Computed values

## Sr3V0.5Ti1.5O7 [I4/mmm, #139], configurationally random alloy
r²SCAN+U results
average V–O nearest-neighbor distance: 1.94 Å
average Ti–O nearest-neighbor distance: 1.96 Å